## MoH3F3 in R3m, at 8 GPa
rMS-RPBEl results
electron band mass: 2.96 m0

## C9H8BrNO in P-1
LDA results
remark: doubtful
electron band mass: 2.80 m0

## CaZrPb2O6 in P4mm
PBEsol results
electron band mass: 0.29 m0

## AsS3F in Pc, constrained to the PS3F lattice
GLLB-SC results
electron band mass: 1.21 m0

## Au2GeSe3 in Cmc21, under biaxial strain of +1.5% in the (100) plane
r2SCAN+D3(BJ) results
electron band mass: 0.35 m0

## Na2CdSiSe4 in I-42m
MS0 results
electron band mass: 0.22 m0

## NaIF6 in R-3m
r²SCAN results
remark: doubtful
electron band mass: 3.26 m0

## C5H7Cl2N5 in Pnma
TASK results
electron band mass: 2.64 m0

## CsBiSSe in R3m
LDA results
electron band mass: 0.19 m0

## NaNbWO6 in P-421m
r²SCAN results
remark: doubtful
electron band mass: 0.90 m0

## NiPtO4 in P-3m1, -3% uniaxial strain along [0001]
TM results
remark: doubtful: the gap is so narrow that the bands may be inverted
electron band mass: 1.12 m0

## LaAgOSe in P4/nmm
LDA results
electron band mass: 0.23 m0

## Sr2ZnO3 in P-3m1
r²SCAN results
electron band mass: 0.35 m0

## Ba4BiI5 in Immm, +1.12% shear deformation between [010] and [001]
PBEsol results
electron band mass: 0.39 m0

## Ga5N3As2 in C2
PBEsol results
electron band mass: 0.06 m0

## Al7NSb6 in I-4m2
r²SCAN results
electron band mass: 0.30 m0